TaCrW2C3 (space group R3m), at 12 GPa
functional: revTPSS
density of states N(E) averaged over approximately E_F ± 0.2 eV: 0.520 states/eV per atom

Ba4Ge2N4Br2ICl (space group P1)
functional: B3LYP
calculated electronic band gap: 4.30 eV

monoclinic Al3Pd4La (space group C2/m), -2% biaxial strain in the (0001) plane
functional: TM
density of states N(E) averaged over approximately E_F ± 0.2 eV: 0.523 states/eV per atom

monoclinic CoTeCl (space group P21/m)
functional: rev-vdW-DF2
remark: without LO-TO splitting
highest optical phonon frequency at Γ: 277 1/cm

D03-ordered triiron aluminide
functional: HSEsol
magnetic moment: 2.03 μB per atom
expt.: saturation moment per atom = 1.3 μB

HfSSe (space group C2/m)
functional: HSE06+D3(BJ)
calculated E_g^dir: 1.500 eV

triclinic C10H6Br2AgI4N2 (space group P-1), at 2 GPa
functional: HSE06+D3(BJ)
calculated electronic band gap: 0.00 eV

Pb2SnHg2S5 (space group R3m)
functional: SevenNet-l3i5 (machine-learned potential)
volume: 24.5 Å³/atom

monoclinic Sn2Sb2O7 (space group C2/m)
functional: LAK
remark: doubtful: it includes the strain energy of another functional's geometry
ΔH_f: -1.43 eV per atom

Mo2N (space group I41/amd), +2.4% uniaxial strain along [110]
functional: r2SCAN meta-GGA
lattice parameter along the a axis: 4.302 Å
c-axis length: 7.860 Å
theoretical density: 9.408 g/cc
mean NN distance: 2.083 Å
d_min(N–first shell): 2.083 Å
longest N–X distance (X = first-shell neighbor): 2.154 Å
expt.: unstrained Mo2N (tetragonal, I41/amd): a = 4.21, c = 8.06 Å; unstrained Mo2N (β, tetragonal, I41/amd): density = 9.3 g/cm³

ilmenite-type MgGeO3 (space group R-3), +0.5% uniaxial strain along [0001]
functional: DFT (PBEsol)
orientationally averaged effective hole mass (harmonic average): 1.887 m_e
E_strain: 0.143 meV/atom
uniaxial stress (+ tensile, − compressive): 1.309 GPa

RuNiAl2 (space group P4/mmm)
functional: HSE12
remark: without LO-TO splitting
highest optical phonon frequency at Γ: 418 1/cm

Pd6AlPb (space group Amm2)
functional: PET-OMat-S (machine-learned potential)
ΔH_f: -0.44 eV per atom

GaTaO4 (space group Cmmm)
functional: DFT (PBEsol)
low-frequency dielectric constant: 43.5

monoclinic LiPO2 (space group P21/m)
functional: HSE06+D3
calculated E_g^dir: 4.788 eV

C6H20Cl2N2O10 (space group C2/c)
functional: HSE06+D3(BJ)
calculated E_g^dir: 7.642 eV